Calculated properties

Q: What does r2SCAN on HSE06 geometries give for a gold interstitial in gallium mononitride (charge +2, spin 1/2, about Cs symmetry, nucleus: Ga with 4 N at 1.88 to 2.22 Å, 1 Au at 2.33 Å and 3 Ga at 2.57 to 2.73 Å, part of the defect, 3.54 Å from the atom with the most spin)?
A: The ⁶⁹Ga quadrupole coupling constant is -48.5 MHz and the spin density integrated over the atom's Voronoi cell is -0.001 electrons.